crystal & space group & method & theoretical energy band gap [eV] \\
\hline
alpha-spodumene (LiAlSi$_{2}$O$_{6}$) & - & TASK & 8.23 \\
MgCoFeO$_{4}$ & Imma & HSE06 & 2.10 \\
MnWMoO$_{6}$ & Pc & r2SCAN+U & 1.01 \\
Hg$_{2}$O (mercury(I) oxide) & Pccn & HSE06 & 1.46 \\